Simulation summary

TaAu in P4/mmm, tetragonal, 3 + 3 superlattice by DFT (PBEsol) -> computed band gap 0.00 eV
ScTlGeI6 in P312 by DFT (PBEsol) -> elastic tensor component C13 11.27 GPa, elastic tensor component C33 14.72 GPa, elastic tensor component C44 7.73 GPa, Poisson's ratio from the Hill-averaged bulk and shear moduli 0.324, polycrystalline longitudinal sound velocity 2.178 km/s, vt (polycrystal) 1.111 km/s
Zr3Sb in Pm-3m, cubic, on the lattice of Ti3Sb by rSCAN -> electronic density of states near the Fermi level (within about 0.2 eV) 1.188 states/eV per atom, mean carrier speed at the Fermi energy 3.941 10⁵ m/s
PbVO2H in P4/mmm, tetragonal by BLYP (remark: not the ground state) -> electronic density of states near the Fermi level (within about 0.2 eV) 0.535 states/eV per atom, spin polarization near the Fermi level 82.98 %, largest on-site spin moment 1.738 μ_B
BeAg2SnO4 in I-4, tetragonal by MACE-MPA-0 (machine-learned potential) (remark: without LO-TO splitting) -> highest optical phonon frequency at Γ 663 cm-1
YScCu2Ga2 in P-3m1, trigonal, at 9 GPa by SevenNet-0 (machine-learned potential) -> wavenumber of the lowest-lying optical phonon at the Brillouin zone centre (negative if imaginary) 91.32 cm-1
Rb2P5N in Fmmm, orthorhombic by PET-OMat-S+D3(BJ) (machine-learned potential) -> ΔEf 0.10 eV atom⁻¹
Pd2P in Fm-3m, cubic by r2SCAN meta-GGA -> ΔEf -0.44 eV atom⁻¹